DFT results

- amorphous mixed oxide of indium, gallium and zinc in the atomic proportions 5:1:6, Zn atom (bonded to 5 O; 3.96 Å from the defect) at an O vacancy (charge 0; the missing O was bonded to 4 Zn; nearest metals Zn at 1.6 Å, Zn at 1.6 Å, Zn at 1.7 Å, Zn at 2.1 Å and Ga at 3.5 Å): LAK on r2SCAN geometries (remark: such values missed their lab check; a learned potential made the glass) ⁶⁷Zn C_Q 19.6 MHz
- the aqueous conversion of [In(C3H4N2)3(H2O)3]³⁺ (octahedral, singlet, ligand bound by 3 ring N, protonated at ring N ×3) to [In(C3H4N2)3(H2O)4]³⁺ (pentagonal bipyramidal, singlet, ligand bound by 3 ring N, protonated at ring N ×3), balanced by liquid water; ligand, in any protonation state: imidazole: r2SCAN-D4/SMD//B3LYP-D4 with no outer waters (remark: not checked against measurements) change in standard Gibbs free energy at 25 °C 17.2 kJ/mol
- cubic Sc<sub>2</sub>O<sub>3</sub>, migration of the H interstitial, path: the lowest for long-range travel, charge -1: HSE06 (remark: a rival form or path lies close; not checked against measurements) ΔP<sub>min</sub>, lowest principal value of the transition-state elastic dipole tensor less the orientational average of the ground-state one (P > 0 for expansion) -2.3 eV, ΔP<sub>2</sub> (ΔP<sub>1</sub> ≤ ΔP<sub>2</sub> ≤ ΔP<sub>3</sub>), principal values of the saddle-point elastic dipole minus the orientation-averaged ground-state dipole, positive = expansive -0.7 eV, maximum eigenvalue of the elastic dipole difference P<sub>saddle</sub> − ⟨P<sub>gs</sub>⟩, with ⟨ ⟩ the average over orientations (positive = expansive) 7.7 eV
- HF-covered Si(111)-(2×2) adatom–rest-atom reconstruction (0.7 HF per nm², starting from the bare surface), 1.53 nm² cell: r2SCAN+rVV10 (remark: a rebuilt layer, which a real surface needn't reach; from a provisional projection) average H–Si ICOHP of added H bonded to 1 Si -5.96 eV, ICOBI-derived mean bond order of H–Si bonds formed by added H having 1 Si in the first coordination shell 0.94
- non-crystalline Ga-Zn oxide of metal composition Ga:Zn = 1:5, O atom (bonded to 4 Zn at 1.93 to 2.04 Å), defect-free, quenched sample 5: HSE06 on r2SCAN geometries (remark: such values missed their lab check; a learned potential made the glass) electric quadrupole coupling constant C_Q of the O-17 nucleus 1.76 MHz
- amorphous mixed oxide of indium, gallium and zinc in the atomic proportions 1:3:2, O atom (bonded to 2 Ga and 1 Zn at 1.83 to 2.01 Å), defect-free, quenched sample 6: r2SCAN (remark: such values missed their lab check; a learned potential made the glass) electric quadrupole coupling constant C_Q of the O-17 nucleus -3.73 MHz, asymmetry parameter of the nuclear quadrupole interaction 0.72
- trimethylsilylated amorphous SiO<sub>2</sub> (2.1 OSiMe3 and 2.1 OH per nm²), one impact of a neutral 25 eV Ar atom, incident along the normal, aimed at a point 0.1 Å from the highest Si atom, on a line that passes 1.55 Å from H 1.8 Å above the top and 1.67 Å from H 1.9 Å above the top, slab at 0 K, depths below the host's highest atom, negative above it: r2SCAN molecular dynamics (remark: the total energy wasn't well conserved; one trajectory, not a mean; a learned potential made the glass) slab kinetic energy at 1.2 fs 0.00 eV, slab kinetic energy at 7.1 fs 0.00 eV, slab kinetic energy at 13 fs 0.05 eV, slab kinetic energy at 19 fs 0.64 eV, slab kinetic energy at 26.7 fs 2.97 eV, slab kinetic energy at 31.1 fs 6.42 eV
- additional Mn atom in F-doped silica glass (SiOF) with 7% F, charge +1, Fermi level at mid-gap, mean over cells' lowest sites: r2SCAN+rVV10 on r2SCAN geometries (remark: not checked against measurements; the glass is a bond-switching model) solution energy relative to bulk Mn 1.79 eV, solution energy relative to a free Mn atom -1.67 eV
- non-crystalline Ga-Zn oxide of metal composition Ga:Zn = 2:1, O atom (bonded to 3 Ga and 1 Zn; to 2 Ga and 2 Zn without the defect; 2.22 Å from the defect) at an O vacancy (charge +2; the missing O was bonded to 2 Ga and 2 Zn; nearest metals Ga at 2.1 Å, Ga at 2.3 Å, Zn at 2.4 Å, Zn at 2.7 Å and Ga at 3.6 Å): HSE06 on r2SCAN geometries (remark: such values missed their lab check; a learned potential made the glass) electric quadrupole coupling constant C_Q of the O-17 nucleus 3.17 MHz
- 4H-SiC(11-20) (rest of the surface covered with H), reaction F* + H* → HF(g) (recombinative desorption) at two bonded surface atoms (Si-F and C-H), 1.07 nm² cell: r2SCAN+rVV10 change in outward dipole moment per cell from the initial surface to the transition state -0.25 e Å, outward dipole of the supercell after the reaction and removal of any gaseous by-product, minus that of the pre-reaction surface 0.04 e Å
- solid C9H27B3N6 (SMILES CN(C)B1N(C)B(N(C)C)N(C)B(N(C)C)N1C), molecular crystal, space group P-1, 2 formula units per primitive cell: r2SCAN-D4//rev-vdW-DF2 (remark: the same calculation in rev-vdW-DF2 missed its lab check on differences between like compounds; melting and decomposition are ignored) log10 of the vapor pressure in Pa at 25 °C -0.9, log10 of the vapor pressure in Pa at 75 °C 1.7, log10 of the vapor pressure in Pa at 125 °C 3.7, log10 of the vapor pressure in Pa at 175 °C 5.1, solid–vapour equilibrium temperature at 1 Torr 357 K
- B_Si + H near the SiO<sub>2</sub>/Si(001) interface (model 3), 3.5 Å into the Si from interface 1: r2SCAN (remark: one site in one model; not checked against measurements) ΔE<sub>rxn</sub> for passivation (ref. molecular H<sub>2</sub>, E<sub>F</sub> at Si midgap, neg. = exothermic) 0.05 eV
- fluorinated ZnO(10-10) surface of wurtzite, 11.9 F per nm², F atom (bonded to Mo, and to Zn of the surface; one of 2 alike) of intact adsorbed MoF6, coverage 0.75 per nm²: PBEsol ΔSCF on r2SCAN+rVV10 geometries (remark: not checked against measurements; the surface is metastable, as it has a lower form; partly dissociated, with a bond stretched by over 18%; at best metastable, as a reacted form is lower; a bond of the surface opens) F 1s XPS chemical shift referenced to the F atom bonded to Mo in the free MoF<sub>6</sub> molecule -1.65 eV
- reaction Ti(N(CH3)2)2Cl2* + Si* → Ti(N(CH3)2)2Cl* + SiCl* on Si-terminated C54-TiSi2(111) precovered with 8.8 Si per nm², 1.82 nm² cell: rev-vdW-DF2 (remark: the search may have missed a lower arrangement of the layer; the barrier may be too low, as DFT didn't follow the whole path) TS Ti···Cl distance (bond cleavage) 2.92 Å, Cl-Si bond length in the transition state (forming bond) 2.26 Å, transition-state imaginary-mode wavenumber with immobile slab atoms, sign dropped 29 cm⁻¹, Bader charge on the adsorbate in the transition state (net) -0.43 e, zero-point energy correction to the forward activation energy 0.05 eV
- reaction in which Br<sub>2</sub> in water oxidizes the indium–antimony bond of the InSb model cluster InCl<sub>2</sub>(H<sub>2</sub>O)-SbH<sub>2</sub>, 3 further explicit waters, etchant at 1 mol/L, multistep oxidation: LC-ωPBE-D3(BJ)/SMD//B3LYP-D4 (remark: this method missed its lab check; rough, as its top isn't a saddle; the metal has fewer neighbors than in many solids, so may react far more easily than its film; the metal may hold too few waters; ωB97M-V's barriers on metals are below measured ones) Gibbs free energy barrier at 25 °C (largest rise from the reactants or any preceding minimum) 21.5 kJ/mol, log10 k (Eyring, per bond, k in s⁻¹, 25 °C, 1 M etchant) 9.0
- Ge(111) with every top Ge atom bearing a single H, etch step (*Ge)SiH2Cl + H(g) → *Ge• + SiH3Cl(g) (H• breaking the last Si-Ge back bond, from the Si side), 1.25 nm² cell: rev-vdW-DF2//r2SCAN+rVV10 (remark: r2SCAN+rVV10 missed its lab check on barriers; no saddle was found; semilocal DFT tends to lower or remove radicals' barriers) overall energy barrier, desorption included (largest energy rise from any state to any later state) 0.25 eV